Simulation summary

Crystal & Symmetry & Theory & Remark & Result \\
\hline
tetragonal NbCo2Ru & P4/mmm & DFT (r2SCAN) & - & maximum sphere-projected spin moment 1.48 μB; relative energy of the lowest-lying non-altermagnetic spin structure (lowest altermagnet taken as zero) -26 meV per magnetic atom \\
tetragonal Ba5Au2Sn & I4/mcm & DFT (r2SCAN) & - & number of electrons in occupied 5p states per Sn atom 4.3; band center ε_5p − EF of occupied Sn states -1.25 eV \\
hexagonal Ba4CaInAl5 & P-6m2 & DFT (r2SCAN) & - & volume 31.4 Å³/atom \\
rhombohedral ScIn2CrO6 & R3 & r2SCAN+U & - & ΔEf -2.50 eV/atom \\
orthorhombic CsNpCuPo3 & Cmcm & r2SCAN+rVV10 & - & neptunium 6d density of states at the Fermi energy per eV per neptunium atom 0.11; neptunium 5f density of states at the Fermi energy per eV per neptunium atom 0.72; copper 3d density of states at the Fermi energy per eV per copper atom 0.23; polonium 6p density of states at the Fermi energy per eV per polonium atom 0.37 \\
NaLi2PdCl6 & P1 & DFT (r2SCAN) & - & principal component of the electric field gradient at the sodium site -0.50 ×10²¹ V/m²; EFG asymmetry (Na) 0.40; size of the Na NMR quadrupolar coupling CQ 1.27 MHz; highest Na NQR frequency 0.650 MHz \\
CaAgSbTe3 & P21/m & r2SCAN+rVV10 & - & first-order pressure coefficient of the electronic gap 53.7 meV/GPa; theoretical ∂Eg/∂(ln V) -1.97 eV; theoretical hydrostatic deformation potential of the lowest direct gap (dE/d ln V) -3.00 eV; B 36.6 GPa \\
cubic Sr12Ag6In & Im-3 & DFT (r2SCAN) & - & spectral position of the reflectivity minimum 700 nm; dip reflectance 55 % \\
rhombohedral Ba8As3PCl4 & R-3m & r2SCAN+rVV10 shifted to the HSE06 gap & - & theoretical blueshift of the absorption onset from the bandgap 0.02 eV; threshold energy for direct absorption of 10 per micrometer 2.45 eV; absorption coefficient at 589 nm from direct transitions 7.9 per μm; ideal PCE at 0.5 μm absorber thickness (direct transitions only) 27.7 % \\
cubic Mg3Ni2Ge & Fd-3m & DFT (r2SCAN) & - & Bader partial charge averaged over Mg sites 1.45 e; Bader partial charge averaged over Ni sites -1.82 e; Bader partial charge averaged over Ge sites -0.73 e \\
Ca2Ir12Si7 & P-6 & DFT (r2SCAN) & metallic, and in good metals electrons carry most of the heat & Pugh's ratio B/G 2.50; compressional wave velocity 5.14 km s⁻¹; speed of sound (transverse waves) 2.63 km s⁻¹; Debye velocity 2.94 km s⁻¹; Debye temperature (ΘD) 356 K; minimum lattice thermal conductivity κ_min 0.96 W/m-K \\
tetragonal Cs2Cu2TiS4 & P42/mcm & r2SCAN+rVV10 & - & Pugh's ratio B/G 1.60; compressional wave velocity 4.09 km s⁻¹; speed of sound (transverse waves) 2.39 km s⁻¹; Debye velocity 2.65 km s⁻¹; Debye temperature (ΘD) 273 K; minimum lattice thermal conductivity κ_min 0.59 W/m-K \\
monoclinic HfMoO4 & C2/m & r2SCAN+U & - & number of electrons in occupied 5d states per Hf atom 1.6; barycentre of the filled part of the Hf 5d band referenced to the valence band edge Ev -4.64 eV; number of electrons in occupied 4d states per Mo atom 3.7; barycentre of the filled part of the Mo 4d band referenced to the valence band edge Ev -3.58 eV; number of electrons in occupied 2p states per O atom 4.9; barycentre of the filled part of the O 2p band referenced to the valence band edge Ev -3.74 eV \\
orthorhombic Hf2PdPt & Amm2 & DFT (r2SCAN) & - & ħω_p 3.81 eV; root-mean-square Fermi velocity 4.73 ×10⁵ m/s; product of resistivity and mean free path 17.0 ×10⁻¹⁶ Ω m²; min. plasma freq. 3.47 eV; highest plasma frequency ωp in any direction 4.35 eV; best-axis ρλ 13.7 ×10⁻¹⁶ Ω m² \\
Na3Ba7Pt2 & Cmmm & DFT (r2SCAN) & - & perceptual lightness L* 77; a* (CIELAB colour) 4; b* value 28; chroma C* 29 \\
monoclinic Tl2MoF5 & C2/c & r2SCAN+U & - & net spin moment 0.00 μ_B/atom \\
tetragonal MoPd12In3 & P4/mmm & DFT (r2SCAN) & - & minimum molybdenum–palladium bond distance d_min 2.72 Å; NN Pd–Pd separation 2.72 Å; minimum palladium–indium bond distance d_min 2.79 Å \\
orthorhombic PdPtB & Pmn21 & DFT (r2SCAN) & - & ħω_p 5.58 eV; root-mean-square Fermi velocity 7.69 ×10⁵ m/s; product of resistivity and mean free path 13.0 ×10⁻¹⁶ Ω m²; min. plasma freq. 4.19 eV; highest plasma frequency ωp in any direction 6.65 eV; best-axis ρλ 8.60 ×10⁻¹⁶ Ω m² \\
Ba5Hf2N6 & P-1 & hybrid DFT (HSE06) & - & theoretical direct band gap 2.45 eV; theoretical band-gap energy (incl. SOC) 2.39 eV; theoretical spin-orbit-corrected direct band-gap energy 2.44 eV \\
orthorhombic Cs2NaGaP2 & Ibam & r2SCAN+rVV10 & - & principal component of the electric field gradient at the phosphorus site -5.14 ×10²¹ V/m²; EFG asymmetry (P) 0.38 \\
orthorhombic Hf3Rh4Cu & Pmmm & DFT (r2SCAN) & - & compression modulus 199 GPa \\
trigonal CsRb3Cr2O8 & P-3m1 & DFT (r2SCAN) & - & number of electrons in occupied 5p states per Cs atom 5.9; barycentre of the filled part of the Cs 5p band referenced to the valence band edge Ev -6.35 eV; number of electrons in occupied 4p states per Rb atom 6.0; barycentre of the filled part of the Rb 4p band referenced to the valence band edge Ev -8.76 eV; number of electrons in occupied 3d states per Cr atom 3.9; barycentre of the filled part of the Cr 3d band referenced to the valence band edge Ev -3.18 eV \\
tetragonal ordered Ta0.5Nb2.5Sb & P-4m2 & DFT (r2SCAN) & - & spectral position of the reflectivity minimum 620 nm; dip reflectance 55 % \\
SrAl2P2 & P63/mmc & DFT (r2SCAN) & - & bandgap (r2SCAN, SOC not included) 0.40 eV \\